Simulation summary

formula, symmetry, case, theory, remark, formation energy from the elements [eV atom⁻¹]
LaMg₆In₂, P4/mmm, -, r2SCAN, -, -0.2
YCu₂Al₃, P6/mmm, -, r2SCAN, -, -0.5
ordered NaMgSb₀.₅As₀.₅, P4/nmm, 2 + 2 superlattice, PET-OMat-S (machine-learned potential), -, -0.6
Rb₂LaBiSe₄, P2/m, -, PBEsol, -, -1.3
BaLaAgS₃, Cmcm, -, r2SCAN+SOC, doubtful: it includes the strain energy of another functional's geometry, -2.0
Ba₂CdBiAs, Cmc2₁, -, PBEsol, -, -0.9
Sr4Se3Te, I4/mmm, -, r2SCAN, -, -2.3
ordered CaTe₀.₂₅Se₀.₇₅, R3̄m, -, PBEsol, -, -1.9
Ca₂SnO₄, Pbam, -, LDA, doubtful: it includes the strain energy of another functional's geometry, -2.9
SrLaZn₂Si₂, P3̄m1, -, HSE06, doubtful: it includes the strain energy of another functional's geometry, -0.6
TaW₂Mo, Pm, -, HSE06, -, -0.1
ZnAlAsS, R3m, -, mBEEF, doubtful: the cell isn't fully relaxed, -0.8
ordered RbLiCdSe₁.₅S₀.₅, C2, -, optB88-vdW, doubtful: it includes the strain energy of another functional's geometry, -1.1
HgSnAsSb, I2₁2₁2₁, -, TM, doubtful: it includes the strain energy of another functional's geometry, 0.1
ordered Cd₀.₈Zn₀.₂Te, I4̄m2, -, PET-OMat-S+D3(BJ) (machine-learned potential), -, -0.4
KIrTe₂, P6₃/mmc, -, PBEsol, doubtful: two programs disagree under PBEsol, -0.5